DFT results

| Crystal | System | Functional | Remark | E_vac − E_VBM [eV] |
|---|---|---|---|---|
| W2MoS5Se | 2D slab | GGA-PBEsol | doubtful | 5.82 |
| Sn6MgZnO8 | 2D slab | GGA-PBEsol | doubtful | 4.90 |
| Sn2SiGeSe8 | sheet | r2SCAN+rVV10 | - | 6.07 |
| antimony(III) sulfide | 2D slab | HSE06@PBE | - | 6.21 |
| HfZrSe4 | sheet, +3% uniaxial strain along a shortest lattice vector, other dimensions held | HSE | - | 5.96 |
| HfZrSe2Te2 | 2D slab, uniaxially strained by +6% along a shortest lattice vector | GGA-PBEsol | - | 5.08 |
| La2GeBr2 | 2D slab, in-plane strain: +2.4%, biaxial | DFT-LDA | - | 4.83 |
| BiSbI6 | sheet, +0.8% biaxial strain in its plane | WC | - | 6.21 |
| ZnGeCl6 | 2D slab | HSE06@PBE | - | 8.71 |
| cadmium(II) selenide | 2D slab | DFT-LDA | - | 5.19 |
| WMoS4 | 2D slab, in-plane strain: -1%, biaxial | DFT-LDA | - | 6.04 |
| InGaS2 | 2D slab | r²SCAN | doubtful | 6.39 |
| BaSiCS | sheet, on the lattice of PbSiCS | WC | doubtful | 4.71 |
| PbSb2Se2Te2 | 2D slab | HSE | doubtful: the step to a band edge, which was taken from another method's bands, may not hold here | 5.61 |
| HfPtS4 | 2D slab | GGA-PBE | - | 6.11 |
| WMoO6 | sheet, +2.4% uniaxial strain along a shortest lattice vector | r²SCAN | doubtful | 8.42 |
| MoSSe | 2D slab, in-plane uniaxial ε = +0.8%, ⊥ shortest lattice translation | GGA-PBE | doubtful | 6.01 |
| gallium(II) selenide | 2D slab, in-plane strain: -0.8%, biaxial | HSE06@PBE | - | 6.37 |
| SrBi2Se4 | 2D slab | GGA-PBEsol | - | 6.14 |
| Hf2Pt2Se3S5 | sheet, +0.75% biaxial strain in its plane | GGA-PBEsol | - | 5.73 |
| TeI | sheet | GGA-PBEsol | - | 5.37 |
| molybdenum(IV) selenide | 2D slab, in-plane uniaxial ε = -1.2%, ⊥ shortest lattice translation | rSCAN | - | 5.58 |
| Ga2SbAsSe3Te3 | 2D slab | GGA-PBE | doubtful | 5.28 |
| SnSb2S2Te2 | sheet, +4% biaxial strain in its plane | rSCAN | doubtful | 5.53 |
| germanium monoselenide | 2D slab | r²SCAN | doubtful | 6.27 |
| BiSbS3 | 2D slab | HSE06@PBE | - | 6.17 |
| Hf3S5Te | 2D slab | HSE06@PBE | doubtful | 5.38 |
| WSe2 | sheet | vdW-DF2 | - | 5.51 |
| MoSeTe | sheet | GGA-PBE | doubtful | 5.50 |
| HfSSe | 2D slab, in-plane strain: +1.5%, biaxial | HSEsol | doubtful | 6.28 |
| CuCl2 | sheet | r²SCAN | doubtful | 7.09 |
| GaTe | sheet, +0.8% biaxial strain in its plane | HSE | - | 5.69 |